Calculated properties

RhPt8 (I4/mmm) (-1.5% uniaxial strain along [001]) was studied in MACE-MPA-0 (machine-learned potential), where its average volume per atom equals 16 A^3/atom.
Within MGGAC, Ba2LaRuO6 (R-3) (+2% uniaxial strain along [0001]) is found to have a magnetization M of 0.3 μB per atom.
Within DD-RSH-CAM, Li2CaMgI6 (R3) is found to have a computed smallest valence-to-conduction band gap at the same k-point of 5.315 eV.
Within MACE-MPA-0 (machine-learned potential), Pb2Lu2O5 (P4/mmm) is found to have a wavenumber of the lowest-lying optical phonon at the Brillouin zone centre (negative if imaginary) of -119.8 1/cm.
Within GGA-PBEsol, Tl2GeClBr3 (Immm) is found to have an average electron effective mass of 0.14 m_0.
Within HSE, WCo3 (P-6m2) (remark: doubtful: it relaxed to a cell whose proportions differ from the given one's by over 8%) is found to have a density of electronic states g(E) within roughly 0.2 eV on either side of the Fermi level of 0.454 states/eV per atom, a spin polarisation near the Fermi level of -12.43 % and a largest on-site spin moment of 2.264 μB.
PtS (P63mc) was studied in RPA@r²SCAN, where its enthalpy of formation equals 0.1 eV atom⁻¹. In experiments on PtS (P42/mmc), the formation enthalpy is -0.4375 eV/atom (298 K).
Within HISS, FePdS2 (P-6m2) (at 8 GPa) (remark: doubtful) is found to have a spin polarisation near the Fermi level of 63.52 % and a largest on-site spin moment of 3.062 μB.
Within mBEEF, RuFe2ZnC (P4/mmm) is found to have a density of electronic states g(E) within roughly 0.2 eV on either side of the Fermi level of 0.609 states/eV per atom, a spin polarisation near the Fermi level of -54.90 % and a largest on-site spin moment of 2.312 μB.
TaNb2WC4 (R3m) (R3m order with 10% unlike pairs) was studied in GGA-PBEsol (remark: doubtful), where its ΔE relative to the R3m ordered structure (20% unlike pairs) equals 10.56 meV/atom.
Within HSE03, Mg2SnS2Te (P3m1) is found to have a computed E_g of 0.8 eV.
ordered In0.25Al0.75P0.625As0.375 (P3m1) was studied in rSCAN, where its average electron effective mass equals 0.38 m_0.
K2TeBr4I2 (C2/m) was studied in r²SCAN, where its average electron effective mass equals 0.60 m_0.
TiSnS2Se2 (Cm) was studied in r²SCAN+D3(BJ), where its enthalpy of formation equals -0.9 eV atom⁻¹.
Ag3Te6BrCl2 (P1) was studied in PET-OMat-S (machine-learned potential) (remark: without LO-TO splitting), where its maximum zone-center phonon frequency (no LO-TO splitting) equals 176 1/cm.
CdMg5S6 (P3m1) was studied in DFT-LDA, where its average volume per atom equals 22 A^3/atom.
Within CHGNet 0.3.0 (machine-learned potential), Ti5Se4 (I4/m) is found to have an elastic stiffness coefficient c44 of 23.48 GPa, a ν_H of 0.395, a longitudinal wave speed c_L in a polycrystal of 4.268 km s⁻¹, a S-wave velocity of the polycrystalline material of 1.780 km s⁻¹ and a Debye temperature Θ_D from the average sound velocity of 227.0 K.
SrTiSb (I4/mmm) was studied in SevenNet-l3i5 (machine-learned potential) (remark: doubtful: it relaxed to a cell whose proportions differ from the given one's by over 8%), where its isotropic shear modulus μ (Hill approximation) equals 19.38 GPa, its Young's modulus (Voigt–Reuss–Hill average) equals 49.88 GPa, its elastic stiffness coefficient c11 equals 67.48 GPa, its elastic stiffness coefficient c12 equals 30.13 GPa, its elastic stiffness coefficient c13 equals 28.31 GPa and its elastic stiffness coefficient c33 equals 48.30 GPa.
Within r²SCAN, Al5As3Se3 (Pmm2) is found to have an enthalpy of formation of -0.8 eV atom⁻¹.
Within r²SCANh, Li2HgSiSe3Te (P1) (P1 order with 50% unlike pairs) is found to have a computed E_g of 1.8 eV.
Mg3Cd3S4Se2 (P3m1) was studied in GGA-PBEsol, where its enthalpy of formation equals -1.0 eV atom⁻¹.
Ca4SbBr5 (C2/m) (+3% uniaxial strain along [010]) was studied in HSE, where its average volume per atom equals 35 A^3/atom.
δ-Pd2Al3 (+2.25% shear strain between [0001] and [11-20]) was studied in GGA-PBEsol, where its density of electronic states g(E) within roughly 0.2 eV on either side of the Fermi level equals 0.232 states/eV per atom, its ΔE vs. the undeformed cell equals 1.638 meV/atom and its shear stress component equals 1.490 GPa.
Sr2PtCu (P63/mmc) (-3% biaxial strain in the (0001) plane) was studied in GGA-PBEsol, where its average volume per atom equals 30 A^3/atom.
TiV5 (Cmmm) was studied in HSE, where its computed E_g equals 0.0 eV.
Within vdW-DF2, NbTe2 (P63/mmc) (+1% biaxial strain in the (0001) plane) is found to have a density of electronic states g(E) within roughly 0.4 eV on either side of the Fermi level of 0.695 states/eV per atom.
Within r²SCAN, Hf4TiAl3 (Fmmm) (+4.5% biaxial strain in the (001) plane, other dimensions held) is found to have an average nearest-neighbor distance ⟨d_NN⟩ of 3.024 Å, a min. Ti–1NN distance of 3.031 Å and a distance from titanium to the furthest atom in its first coordination sphere of 3.217 Å.
In2AlPN4 (Pm) was studied in GGA-PBEsol, where its average volume per atom equals 14 A^3/atom.
Within GGA-PBEsol, CuPdAu2In (P3m1) is found to have a density of electronic states g(E) within roughly 0.4 eV on either side of the Fermi level of 0.367 states/eV per atom.
La3Mn2O7 (I4/mmm) was studied in HSE, where its density of electronic states g(E) within roughly 0.4 eV on either side of the Fermi level equals 0.071 states/eV per atom and its spin polarisation near the Fermi level equals 82.03 %.
A sheet of NbO2 was studied in optB88-vdW, where its density of electronic states g(E) within roughly 0.2 eV on either side of the Fermi level equals 1.032 states/eV per atom.
Hf2TaWCr8 (P-4m2) was studied in GGA-PBEsol, where its elastic stiffness coefficient c33 equals 347.6 GPa, its elastic stiffness coefficient c44 equals 92.33 GPa, its ν_H equals 0.341, its longitudinal wave speed c_L in a polycrystal equals 5.572 km s⁻¹, its S-wave velocity of the polycrystalline material equals 2.739 km s⁻¹ and its Debye temperature Θ_D from the average sound velocity equals 382.9 K.